Calculated properties

Q: What does r²SCAN+rVV10 give for Zr2SeS3 [Imm2]?
A: The bulk modulus is 46 GPa.

Task: estimate the DFT-r2SCAN result for the (10-14) surface of TlBO3 [R-3c] (on: cation).
Answer: adsorption energy of H2O on a metal or metalloid ion -0.97 eV, adsorption energy of NH3 on a metal or metalloid ion -1.17 eV and adsorption energy of H2O on a metal or metalloid ion less that of NH3 0.20 eV

Q: What does DFT-r2SCAN give for TiTaCo3Ga [P3m1]?
A: The mean energy of a set of vacancies is 1.59 eV.

Task: estimate the r²SCAN+D4 result for Sb3AsTe2 [P-3m1].
Answer: bulk modulus 32 GPa

Q: What does DFT-r2SCAN give for the (110) surface of Zn8FeGa3O9N3 [P1]?
A: The surface energy is 1.05 J/m².

Task: estimate the an optimally tuned hybrid with spin-orbit coupling result for RuTeSe [P213].
Answer: computed band gap 0.67 eV

Task: estimate the DFT-r2SCAN result for the (101) facet of Ga2BAs3 [Cc].
Answer: surface energy 0.79 J/m²

Task: estimate the the study of a defect (r²SCAN+rVV10, against HSE06's band edges, with one trapped carrier's self-interaction removed) result for a Zr substitutional on Pa in PaOI3 [C2/m].
Answer: defect's formation energy in mid-gap, under the growth that favours it 0.76 eV